{"formula": "ZnAu₅Na", "sg": "I4̄m2", "xc": "MACE-MPA-0 (machine-learned potential)", "Hill shear modulus [GPa]": 20.70, "polycrystalline Young's modulus (Hill) [GPa]": 57.57, "elastic modulus C11 [GPa]": 105.0, "elastic modulus C12 [GPa]": 80.77, "elastic modulus C13 [GPa]": 66.57, "elastic modulus C33 [GPa]": 156.0}
{"formula": "ZnRu₅Hf₄", "sg": "P4/mmm", "xc": "PET-MAD-S 1.6 (machine-learned potential)", "Hill shear modulus [GPa]": 90.92, "polycrystalline Young's modulus (Hill) [GPa]": 229.9, "elastic modulus C11 [GPa]": 322.5, "elastic modulus C12 [GPa]": 85.01, "elastic modulus C13 [GPa]": 76.58, "elastic modulus C33 [GPa]": 340.2}
{"formula": "YAl5As5Se", "sg": "P1", "xc": "PET-OMat-S (machine-learned potential)", "Hill shear modulus [GPa]": 39.18, "polycrystalline Young's modulus (Hill) [GPa]": 99.94, "Poisson's ratio from the Hill-averaged bulk and shear moduli": 0.275, "longitudinal wave speed c_L in a polycrystal [km/s]": 5.182, "v_t (polycrystal) [km/s]": 2.886, "Θ_D (elastic) [K]": 352.9}
{"formula": "CuAg", "sg": "P4/mmm", "xc": "EAM (force field)", "Hill shear modulus [GPa]": 33.56, "polycrystalline Young's modulus (Hill) [GPa]": 91.90, "elastic modulus C11 [GPa]": 175.2, "elastic modulus C12 [GPa]": 76.07, "elastic modulus C13 [GPa]": 107.8, "elastic modulus C33 [GPa]": 124.5}
{"formula": "ordered MoS₁.₇₅Te₀.₂₅", "sg": "P3m1", "xc": "GFN1-xTB (tight binding)", "remark": "doubtful: it relaxed to a cell whose proportions differ from the given one's by over 8%", "Hill shear modulus [GPa]": 28.20, "polycrystalline Young's modulus (Hill) [GPa]": 72.63, "elastic modulus C11 [GPa]": 153.9, "elastic modulus C12 [GPa]": 31.96, "elastic modulus C13 [GPa]": 14.95}
{"formula": "Ag₂SiSeTe₂", "sg": "Cmc2₁", "xc": "PET-OMat-S+D3(BJ) (machine-learned potential)", "Hill shear modulus [GPa]": 11.39, "polycrystalline Young's modulus (Hill) [GPa]": 31.38, "Poisson's ratio from the Hill-averaged bulk and shear moduli": 0.378, "longitudinal wave speed c_L in a polycrystal [km/s]": 3.163, "v_t (polycrystal) [km/s]": 1.402, "Θ_D (elastic) [K]": 155.9}
{"formula": "ordered Al₀.₂₅Ga₀.₇₅Te₀.₇₅Se₀.₂₅", "sg": "Cm", "xc": "MACE-MPA-0+D3(BJ) (machine-learned potential)", "Hill shear modulus [GPa]": 19.92, "polycrystalline Young's modulus (Hill) [GPa]": 49.93, "Poisson's ratio from the Hill-averaged bulk and shear moduli": 0.253}
{"formula": "Y3SiC", "sg": "Pm-3m", "xc": "PET-OMat-S (machine-learned potential)", "Hill shear modulus [GPa]": 65.35, "polycrystalline Young's modulus (Hill) [GPa]": 155.6, "elastic modulus C11 [GPa]": 194.3, "elastic modulus C12 [GPa]": 28.41, "elastic modulus C44 [GPa]": 55.68, "Poisson's ratio from the Hill-averaged bulk and shear moduli": 0.190}